Compound, System, Theory, Remark, Result
"m-HfO2 (010) slab in vacuum (P21/c, 6 cation layers)", bare, r2SCAN on r2SCAN+rVV10 geometries, not checked against measurements, surface energy (mean of both faces) 1.6 J/m2; energy relative to the bulk monoclinic (P21/c) phase 428.5 meV per cation; magnitude of the difference between its faces' vacuum levels 0.00 eV
"slab model of the orthorhombic Pca21 Hf0.5Zr0.5O2 (010) surface (free-standing, 8 cation layers)", "polar axis c, Hf and Zr in alternate planes, with 2 × (O replaced by 2 F) on each face per 27 Å² cell", PBEsol on r2SCAN+rVV10 geometries, not checked against measurements, "surface energy (mean of both faces, relative to the crystal and free HF and H2O at 0 K) -1.0 J/m2; energy relative to the bulk monoclinic (P21/c) phase and free HF and H2O at 0 K -147.7 meV per cation; energy of the crystal that it was cut from relative to the bulk monoclinic (P21/c) phase 55.2 meV per cation; energy change from the bare film (per O replaced by 2 F, taking up HF and giving off H2O, negative if favorable) -2.308 eV; magnitude of the difference between its faces' vacuum levels 0.00 eV"